According to GGA-PBEsol, a trigonal yttrium scandate(11-20) slab (P3m1) (3.5 Å thick film) (remark: doubtful: it includes the strain energy of another functional's geometry) has a specific surface energy of 1.23 J/m^2.
At the SCAN level, the (001) surface of TlI (Fm-3m) (14.2 Å film) (remark: doubtful: it includes the strain energy of another functional's geometry) shows a specific surface energy of 0.09 J/m^2.
At the GGA-PBE level, the (11-20) surface of TlBiSeTe (R3m) (6.5 Å film) shows a specific surface energy of 0.39 J/m^2.
According to GGA-PBE, a cubic PdFe3(110) slab (Fm-3m) (6.2 Å thick film) (remark: doubtful: it includes the strain energy of another functional's geometry) has a specific surface energy of 2.05 J/m^2.
At the GGA-PBE level, an orthorhombic ordered Sn0.5Si0.5O2(010) slab (Cmmm) (6.4 Å thick film) (remark: doubtful: it includes the strain energy of another functional's geometry) shows a specific surface energy of 0.84 J/m^2.
According to SevenNet-0 (machine-learned potential), a monoclinic ordered Ta0.2Nb0.8Ru(100) slab (C2/m) (6.6 Å thick film) has a specific surface energy of 1.66 J/m^2.
According to GGA-PBEsol, a trigonal CoCuAl3(11-20) slab (P3m1) (4.0 Å thick film) has a specific surface energy of 1.78 J/m^2.
At the GGA-PBE level, the (010) surface of RbKLa2Te4 (C2/m) (7.1 Å film) shows a specific surface energy of 0.47 J/m^2.